Simulation summary

theta-Al2O3, substitutional nitrogen on the oxygen site (NO), charge 0, spin 1/2, on the O site with 3 Al at a mean 1.79 Å, about Cs symmetry, nucleus: O with 3 Al at 1.76 to 1.88 Å, 2.9 Å from the atom with the most spin
functional: r2SCAN on HSE06 geometries
remark: in a test radical the isotropic part was over 25% off the all-electron value
isotropic ¹⁷O hyperfine constant A_iso: -4.58 MHz
A_dip(¹⁷O) (A∥ = A_iso + 2A_dip): -4.25 MHz

α-quartz SiO2 (P3221), Pt on Si's site, charge 0, spin 1, about C2 symmetry, nucleus: O with 1 Si at 1.63 Å and 1 Pt at 1.89 Å, 1.89 Å from the atom with the most spin, mean of 2 alike
functional: DD-PBE0 on HSE06 geometries
isotropic ¹⁷O hyperfine constant A_iso: -11.4 MHz
A_dip(¹⁷O) (A∥ = A_iso + 2A_dip): -19.0 MHz
nuclear quadrupole coupling constant of ¹⁷O: -6.59 MHz
net spin within the atom's Voronoi cell: 0.216 electrons

monoclinic HfO2, substitutional arsenic on the hafnium site (AsHf), charge -2, spin 1/2, about C1 symmetry, nucleus: O with 1 As at 1.86 Å and 2 Hf at 2.02 to 2.16 Å, 1.86 Å from the atom with the most spin
functional: HSE06
remark: this charge is never the stable one
isotropic ¹⁷O hyperfine constant A_iso: -8.81 MHz
A_dip(¹⁷O) (A∥ = A_iso + 2A_dip): -8.65 MHz
nuclear quadrupole coupling constant of ¹⁷O: -3.77 MHz
quadrupolar asymmetry parameter ηQ: 0.52
net spin within the atom's Voronoi cell: 0.064 electrons
site-projected net spin of s character (PAW sphere): 0.001 electrons